Q: What does r2SCAN give for a regular Si-Si bond with added H and OH near the interface of SiO2 on Si0.5Ge0.5(001) strained to Si (distance from interface 1 into the Si$_{0.5}$Ge$_{0.5}$: 1.6 Å) (remark: one site in one model; one charge is only metastable; a lower structure may be missing; its depth differs with its charge; the same calculation in HSE06 missed its lab check)?
A: The transition level above valence band of Si0.5Ge0.5 (+2/0) is -0.76 eV.